amorphous Al2O3 with 7.2 OH/nm², reaction O-H* + MoOCl4 → O-MoOCl3* + HCl at a full inhibitor layer of acetic acid (bound by AcOH + OH* → C2H3O2* + H2O; 5.4 per nm²), less one molecule per cell,, cell footprint 1.11 nm²
functional: r²SCAN+rVV10
remark: a surface atom is drawn up, over an unknown barrier; an unconfirmed saddle; one patch of a glass that a learned potential made; the reference layer relaxed to a lower form; the slab has a lower form
TS bond length of the reacting H–Cl pair: 1.52 Å
TS bond length of the reacting Mo–O pair: 1.88 Å
TS bond length of the reacting O–H pair: 1.26 Å
TS bond length of the reacting Mo–Cl pair: 2.94 Å

InGaZnO4 in the amorphous state, Zn atom (bonded to 3 O; to 5 O without the defect; 1.78 Å from the defect) at an O vacancy (charge 0; the missing O was bonded to 1 Ga and 2 Zn; nearest metals Zn at 1.6 Å, Ga at 1.7 Å, Zn at 1.8 Å, Zn at 2.7 Å and Zn at 3.3 Å)
functional: HSE06 on r²SCAN geometries
remark: such values missed their lab check; a learned potential made the glass
zinc-67 quadrupolar coupling C_Q: -22.7 MHz

the aqueous equilibrium [TiO(OH)3]⁻ + H2O ⇌ [TiO(OH)4]²⁻ + H⁺
functional: ωB97M-V/SMD//B3LYP-D4 with no outer waters and a literature proton hydration energy
remark: this method missed its lab check; the method's mean absolute error on like measurements is 4.1 log units
acid ionization constant (pK_a) at 25 °C: 17.8
Δ_rG⦵(25 °C): 101.7 kJ/mol

HfO2 on Ga-terminated GaAs(001), O atom (bonded to 2 Hf at 1.90 to 1.98 Å with an angle of 146°; 2.2 Å into the amorphous HfO2 from the interface) in a stack
functional: HSE06
remark: one small model of the interface
net charge on O from ground-state IAO population analysis: -0.70 e

Ce-doped m-Hf0.5Zr0.5O2 (P21/c), 12.5 cat% Ce, coherent with the (001) plane of the polar phase at 0% biaxial strain, in its own most stable orientation, one SQS supercell (Hf14Zr14Ce4O64)
functional: LDA
remark: not checked against measurements
average clamped static dielectric constant: 20.1
clamped static out-of-plane κ for the long axis along the film normal and the 2-fold axis in the film plane: 17.1
mean high-frequency relative permittivity: 5.46
lowest eigenvalue of the clamped static dielectric tensor: 16.9
median principal value of the static relative permittivity tensor, constant strain: 21.0
largest principal low-frequency dielectric constant, clamped (fixed strain): 22.3

the gas-phase dissociative electron attachment e⁻ + RhCp(CO)2 → Rh(CO)2 + Cp⁻
functional: PBE0-D3(BJ)//ωB97X-D3(BJ)
remark: not checked against measurements
minimum energy thermochemically required for the reaction at 0 K: 1.96 eV

hydrogenated amorphous silicon carbide (SiC:H) with 42% H (modelled as Si40C44H60), reaction Si-CH3 + H2O → Si-OH + CH4 of one molecule with one Si-CH3 bond, at one 1.88 Å bond picked for a low transition state, with the attacked Si bonded to 2 C and 2 Si, and the leaving C to 3 H and 1 Si at angles of 108°, 109° and 114° to the bond
functional: rev-vdW-DF2 on r²SCAN+rVV10 geometries
remark: barely checked against measurements; the glass is a bond-switching model; probably about 0.2 eV too low, to judge by coupled cluster on molecules
transition-state energy relative to the gas-phase molecule and pristine glass: 1.54 eV
activation barrier ΔE‡ referenced to the molecule's most stable precursor state at the bond: 1.59 eV

pristine NiAl(110), O atom (bonded to 2 Al and Ni of the surface) of reacted N2O (split into N2 (on Ni) and O (on Al and Ni)), adsorption density 1.08 nm⁻²
functional: PBEsol ΔSCF on r²SCAN+rVV10 geometries
remark: its lab check passed, but had no case like this; other products may be lower
binding energy of the O 1s photoemission line (zero at the Fermi level, calibrated using one measured line): 529.99 eV

LiMg2Tl (space group Fm-3m), r2SCAN structure
functional: r2SCAN
remark: the lattice has imaginary phonons at 295 K in one or more functionals
resistivity–mean free path product, constant-λ approximation: 24.1 ×10⁻¹⁶ Ω m²

HfCl4 on clean monoclinic ZrO2(-111), molecular adsorbate, areal density 0.75 nm⁻²
functional: r²SCAN+rVV10
remark: partly dissociated, with a bond stretched by over 18%
surface deformation energy: 2.42 eV
adsorbate deformation energy: 2.98 eV
interaction energy between the deformed adsorbate and the deformed surface: -8.82 eV
nonlocal vdW term of the adsorption energy: -0.67 eV
change in vibrational zero-point energy (ZPE) due to adsorption: 0.02 eV
maximum harmonic frequency of the adsorbate: 370 cm^-1

β-Ga2O3 (space group C2/m), vacancy of Ga next to interstitial H, charge -1, spin 1/2, on the Ga site with 4 O at a mean 1.84 Å, about Cs symmetry, nucleus: Ga with 4 O at 1.83 to 1.87 Å, 3.24 Å from the atom with the most spin, mean of 2 alike
functional: HSE06
remark: the isotropic part lacks core polarization
isotropic hyperfine parameter a(⁶⁹Ga): -3.08 MHz
⁶⁹Ga anisotropic hyperfine parameter b (A∥ = a + 2b): 0.42 MHz

GaP, H on the P site (H_P)
functional: r2SCAN
nearest-neighbour H–Ga distance, charge state -2: 1.62 Å
displacement of H from the lattice site in charge state -2: 1.13 Å

gaseous Si(nBu)F2, name: butyldifluorosilicon
functional: CCSD(T)//ωB97X-D3(BJ)
EA (adiabatic): 1.66 eV

gas-phase EI fragmentation pathway RuOBr + e⁻ → RuBr + O⁺ + 2e⁻
functional: PBE0-D3(BJ)//ωB97X-D3(BJ)
remark: not checked against measurements; a ground state's spin is unsure
minimum energy thermochemically required for the reaction at 0 K: 18.36 eV

electron ionization of gaseous Ti(OH)4 with neutral loss of Ti(OH)3 to leave OH⁺ and 2 free electrons
functional: PBE0-D3(BJ)//ωB97X-D3(BJ)
remark: not checked against measurements
minimum energy thermochemically required for the reaction at 0 K: 17.34 eV

a-In–Ga–Zn–O with cation ratio In:Ga:Zn = 1:3:6, O atom (bonded to 2 In and 1 Zn; to 1 In, 1 Ga and 2 Zn without the defect; 2.03 Å from the defect) at an O vacancy (charge +2; the missing O was bonded to 2 In, 1 Ga and 1 Zn; nearest metals In at 2.0 Å, Zn at 2.2 Å, Ga at 2.3 Å, In at 2.7 Å and Zn at 3.3 Å)
functional: HSE06 on r²SCAN geometries
remark: such values missed their lab check; a learned potential made the glass; includes a lasting rearrangement of the glass
¹⁷O quadrupole coupling constant (C_Q): 5.54 MHz

a-In–Ga–Zn–O with cation ratio In:Ga:Zn = 1:2:1, Zn atom (bonded to 4 O; 3.92 Å from the defect) at interstitial H (charge -1; as H on metal; nearest metals Zn at 1.5 Å, Ga at 2.1 Å, In at 3.3 Å, Zn at 3.4 Å and Ga at 3.5 Å)
functional: HSE06 on r²SCAN geometries
remark: such values missed their lab check; a learned potential made the glass; usually not the lowest form at this charge; includes a lasting rearrangement of the glass
zinc-67 quadrupolar coupling C_Q: 16.9 MHz

scission of the Si-N bond of Si(NHSiH3)(NH2)2-NH2 (a Si3N4 model cluster) by OH⁻ in aqueous solution, 3 extra explicit H2O, [etchant] = 1 M, associative pathway
functional: ωB97M-V/C-PCM//B3LYP-D4
remark: this method missed its lab check; ωB97M-V's Si-N barriers are far below those from measured etch rates
Gibbs energy of activation at 25 °C taken as the largest increase from the reactants or any preceding minimum: 63.7 kJ/mol
common logarithm of the transition-state theory (TST) rate per bond per second in 1 molar etchant at 25 °C: 1.6

Ti_1 on Ru(0001)
functional: r²SCAN+rVV10
remark: this method missed its lab check on metal adatoms
adsorption energy relative to the free atom (negative = bound): -5.879 eV

a-In–Ga–Zn–O with cation ratio In:Ga:Zn = 2:2:1, Zn atom (bonded to 4 O at 1.90 to 2.01 Å), no defects, quench #2
functional: LAK on r²SCAN geometries
remark: such values missed their lab check; a learned potential made the glass
zinc-67 quadrupolar coupling C_Q: 26.1 MHz

β-Si3N4(0001) with 6.0 OH and 6.0 NH per nm², dicarbonyl(cyclopentadienyl)(ethyl)ruthenium adsorbed, 1.50 nm² cell
functional: transition-state theory on optB88-vdW//r²SCAN+rVV10
remark: not checked against measurements; the slab has a lower form
k_B T² d ln k_des/dT for molecular desorption at 250 °C: 0.71 eV
log10 k_des (k_des in s⁻¹) for desorption of the intact molecule at 150 °C: 9.1
log10 k_des (k_des in s⁻¹) for desorption of the intact molecule at 250 °C: 10.7
log10 k_des (k_des in s⁻¹) for desorption of the intact molecule at 350 °C: 11.8
log10 k_des (k_des in s⁻¹) for desorption of the intact molecule at 450 °C: 12.6

electron-impact cracking of CFClBrI gas to CFBrI⁺ + Cl + 2e⁻
functional: CCSD(T)//ωB97X-D3(BJ)
minimum energy thermochemically required for the reaction at 0 K: 10.94 eV

surface reaction N(CH3)3(ads) + O(ads) → CH3N(CH2)CH3(ads) + OH(ads) on W(110)
functional: rev-vdW-DF2
remark: this method missed its lab check
ΔE‡ from the separately adsorbed reactants: 1.40 eV

acid-promoted hydrolysis of the Si–C linkage in Si(CH2SiH3)2(OH)–CH2SiH3 (model compound for SiC or SiCO) with aqueous H3O⁺, 3 extra explicit H2O, [etchant] = 1 M, dissociative mechanism
functional: LC-ωPBE-D3(BJ)/SMD//B3LYP-D4
remark: this method missed its lab check; the change with temperature is unreliable; probably too high, as the hydronium must stay beside the bond
common logarithm of the transition-state theory (TST) rate per bond per second in 1 molar etchant at 80 °C: -12.2
common logarithm of the transition-state theory (TST) rate per bond per second in 1 molar etchant at 160 °C: -9.4